First-principles data

With PBEsol (partly with r2SCAN force constants) + T-matrix and Boltzmann transport, we obtain for Y on Si's site in 4H-SiC (P63mc) (4H polytype, quasi-cubic (k) Si site, charge -1, no free-carrier scattering, 1e20 defects/cm³) (remark: the same calculation in r2SCAN missed its lab check on dopants that give free carriers; the defect's scattering is probably a little low; from a small supercell, whose images affect the defect strongly) a mean defect scattering rate of 2 THz phonons of 1.9 ns⁻¹, a mean defect scattering rate of 3 THz phonons of 49 ns⁻¹, a mean defect scattering rate of 4 THz phonons of 600 ns⁻¹, a mean defect scattering rate of 6 THz phonons of 76 ns⁻¹, a mean defect scattering rate of 8 THz phonons of 91 ns⁻¹ and a mean defect scattering rate of 12 THz phonons of 78 ns⁻¹.

Calculations on lithium in an interstitial position (Li_i) in alpha-Al2O3 (net charge +1 per defect, number density 1 x 10^20/cm^3, scattering by free charge carriers excluded) with HSE06 (partly with r2SCAN force constants) + T-matrix and Boltzmann transport (remark: the same calculation in r2SCAN missed its lab check on dopants that give free carriers; the defect's scattering is probably a little low) yield a mean defect scattering rate of 2 THz phonons of 0.10 ns⁻¹, a mean defect scattering rate of 3 THz phonons of 0.51 ns⁻¹, a mean defect scattering rate of 4 THz phonons of 1.7 ns⁻¹, a mean defect scattering rate of 6 THz phonons of 16 ns⁻¹, a mean defect scattering rate of 8 THz phonons of 70 ns⁻¹ and a mean defect scattering rate of 12 THz phonons of 110 ns⁻¹.

With HSE06 (partly with r2SCAN force constants) + T-matrix and Boltzmann transport, we obtain for tin substituting for aluminum (SnAl) in AlN (net charge -1 per defect, number density 1 x 10^20/cm^3, scattering by free charge carriers excluded) (remark: the same calculation in r2SCAN missed its lab check on dopants that give free carriers; the defect's scattering is probably a little low) a mean defect scattering rate of 2 THz phonons of 47 ns⁻¹, a mean defect scattering rate of 3 THz phonons of 110 ns⁻¹, a mean defect scattering rate of 4 THz phonons of 190 ns⁻¹, a mean defect scattering rate of 6 THz phonons of 120 ns⁻¹, a mean defect scattering rate of 8 THz phonons of 130 ns⁻¹ and a mean defect scattering rate of 12 THz phonons of 150 ns⁻¹.

Calculations on gallium vacancies in β-Ga2O3 (octahedrally coordinated Ga site, q = -3, defect density 1e20 cm⁻³, without phonon-carrier scattering) with r2SCAN + T-matrix and Boltzmann transport (remark: this method missed its lab check on dopants that give free carriers; the defect's scattering is probably a little low; the longest shear waves are probably too slow; a lower structure may have been missed; this charge state may not be the stable one) yield a mean defect scattering rate of 1 THz phonons of 1.4 ns⁻¹.